Simulation summary

crystal  symmetry  system  theory  remark  result  experimental value
SiO$_2$  Cc, no. 9  Ag$_\text{Si}$ defect (site 2 of 2), site fraction 1/12  DFT-PBEsol  doubtful: the cell isn't fully relaxed  theoretical widest gap in the density of states around E$_F$ 4.135 eV; theoretical ε(lowest unoccupied) − ε(highest occupied) 0.428 eV  undoped SiO2 (phase not stated): band gap = 8.6 eV
ScPt2Si  Cmcm  -  DFT-HSE06  -  Debye characteristic temperature from elastic data 349.1 K  -
(110)-oriented HfZrAg surface  P4/mmm, no. 123  6.8 Å thick layer  r2SCAN+SOC  doubtful: it includes the strain energy of another functional's geometry  E$_{surf}$ 2.0 J/m^2  -
CoHfF$_6$  Fm$\bar{3}$m, no. 225  neutral V$_\text{Co}$ defect, 32 atoms/cell  DFT-PBEsol  -  density of electronic states g(E) within roughly 0.4 eV on either side of the Fermi level 0.391 states/eV per atom; spin polarization around the Fermi energy -89.60 %; cell spin magnetic moment 11 Bohr magnetons; maximum spin magnetic moment on a single atom 2.972 Bohr magnetons  -
(100)-oriented TiTa surface  P4/nmm, no. 129  14.7 Å thick layer  DFT-HSE06  -  E$_{vac}$ − E$_F$ 3.5 eV  -
ReMo4S9Te  No. 8  two-dimensional crystal, 2 layers  HSE06+D3(BJ)  -  theoretical energy gap 0.0 eV  -
NaAuSe$_2$  P2$_1$/c, no. 14  neutral O$_\text{i}$ defect, 32-atom supercell, referenced to the pure elements  SevenNet-l3i5+D3(BJ) (machine-learned potential)  -  ΔE$_f$ -0.7 eV  -
HfWO4  I41md  (100) surface, 10.2 Å film  DFT-PBEsol  -  E$_{surf}$ 1.1 J/m^2  -
Ta$_2$Pt  I4/mcm, no. 140  -  PET-MAD-S 1.6 (machine-learned potential)  -  C44 82.07 GPa; Poisson's ratio from the Hill-averaged bulk and shear moduli 0.355; v$_L$ (polycrystal) 4.195 km/s; shear sound speed (polycrystalline) 1.986 km/s; Debye characteristic temperature from elastic data 255.5 K  -
Hf2Ti3CN4  I4mm  (110) surface, 8.7 Å film  rMS-RPBEl  doubtful: it includes the strain energy of another functional's geometry  E$_{surf}$ 1.3 J/m^2  -
HfZrTi2S8  C2/m  sheet, 2 layers  DFT-r2SCAN  -  IP 6.4 eV  -
Ca$_2$SnS$_3$O  Pmc2$_1$, no. 26  -  DFT-PBEsol  doubtful: the cell and its end members may not have kept one structure  mixing energy relative to Ca$_2$SnO$_4$ and Ca$_2$SnS$_4$ in the Pbam structure 165.9 meV per atom  -
TaZr5AsN5  No. 1  far pair  DFT-HSE06  -  density of electronic states g(E) within roughly 0.4 eV on either side of the Fermi level 0.281 states/eV per atom  -
Na2PbMnCl6  R3  Sb substituting for Mn, 1 in 4  DD-RSH-CAM  -  theoretical widest gap in the density of states around E$_F$ 2.831 eV; cell spin magnetic moment 16 Bohr magnetons; maximum spin magnetic moment on a single atom 4.681 Bohr magnetons  -
BaSn$_3$  -  thin film exposing the (0001) face, film thickness ~8 Å  rVV10  -  density of electronic states g(E) within roughly 0.2 eV on either side of the Fermi level 0.696 states/eV per atom  -
Li4Mg4BiAs3  P-43m  -  PET-OMAD-S (machine-learned potential)  -  V/N 21 Å3/atom  -
Ta3NbW4  Pmmm  Sc substituting for Ta (site 1 of 2), 16.7% Sc  DFT-r2SCAN  -  unit cell dimension a 3.232 Å; unit cell dimension b 4.599 Å; c lattice constant 9.126 Å; mean distance between the dopant and its 8 nearest neighbours 2.827 Å; atomic volume change ΔΩ/Ω$_0$ 0.924 %  -
Ba2CuGe3  Fmmm  neutral Ge vacancy (site 1 of 2), 24-atom cell, from the pure elements  DFT-PBEsol  -  ΔE$_f$ 2.0 eV  -
YSc$_6$InN$_8$  P4/mmm, no. 123  neutral V$_\text{Sc}$ defect (site 2 of 3), 32-atom supercell, referenced to the pure elements  DFT-PBEsol  doubtful  ΔE$_f$ 9.4 eV  -
(100)-oriented Tm$_2$Ni$_2$Al surface  Immm, no. 71  4.1 Å thick layer  SevenNet-l3i5 (machine-learned potential)  -  E$_{surf}$ 1.2 J/m^2  -
In6P2As3Sb  P1  S substituting for P (site 1 of 2), 1 in 4  DFT (LDA)  doubtful  ΔE$_{sub}$ -0.4 eV  -
(110)-oriented HfVAu$_4$ surface  P4/mmm, no. 123  9.8 Å thick layer  DFT-r2SCAN  doubtful  E$_{surf}$ 1.2 J/m^2  -
Pd$_9$Ni$_2$Te  P4/mmm, no. 123  neutral Pd$_\text{Ni}$ defect, 24 atoms/cell  DFT-PBEsol  -  density of electronic states g(E) within roughly 0.4 eV on either side of the Fermi level 1.297 states/eV per atom; spin polarization around the Fermi energy -25.08 %; maximum spin magnetic moment on a single atom 0.791 Bohr magnetons  -
Sc2SbO2  I4/mmm  Mo substituting for Sb, 1 in 5  DFT-HSE06  -  density of electronic states g(E) within roughly 0.4 eV on either side of the Fermi level 0.104 states/eV per atom; spin polarization around the Fermi energy 43.31 %; cell spin magnetic moment 2.011 Bohr magnetons; maximum spin magnetic moment on a single atom 1.936 Bohr magnetons  -
Ga$_6$AlAs$_5$Sb$_2$  P1, no. 1  Si$_\text{Sb}$ defect (next to 3 Al and 1 Ga), site fraction 1/6  DFT-HSE06  doubtful: it includes the strain energy of another functional's geometry  ΔE$_{sub}$ 0.9 eV  -
BaRhPtIn2  P4/nmm  (100) surface, 4.6 Å film  optB88-vdW  -  density of electronic states g(E) within roughly 0.2 eV on either side of the Fermi level 0.541 states/eV per atom  -
MgCO$_3$  P321, no. 150  neutral V$_\text{O}$ defect (site 2 of 2), 45-atom supercell, referenced to the pure elements  MACE-MPA-0 (machine-learned potential)  -  ΔE$_f$ 5.6 eV  -
HfZr2CrN4  I-4m2  neutral Hf vacancy, 32-atom cell, from the pure elements  PET-OMat-S (machine-learned potential)  -  ΔE$_f$ 2.9 eV  -
BaSrPdAg  F$\bar{4}$3m, no. 216  Cd$_\text{Ag}$ defect, site fraction 1/8  HSEsol  -  density of electronic states g(E) within roughly 0.4 eV on either side of the Fermi level 0.498 states/eV per atom  -
Sn$_2$Si$_5$C$_6$Ge  Cm, no. 8  Ga$_\text{Si}$ defect (site 2 of 5), 20% Ga doping  DFT-HSE06  -  density of electronic states g(E) within roughly 0.4 eV on either side of the Fermi level 0.128 states/eV per atom  -
(010)-oriented Al$_2$Si$_2$O$_7$ surface  P2$_1$/c, no. 14  4.7 Å thick layer  MS0  -  electron affinity (EA) 3.0 eV  -
Rb$_2$MnHgCl$_6$  R$\bar{3}$, no. 148  neutral V$_\text{Rb}$ defect, 30 atoms/cell  DFT-r2SCAN  not the ground state  cell spin magnetic moment 14 Bohr magnetons; maximum spin magnetic moment on a single atom 4.389 Bohr magnetons  -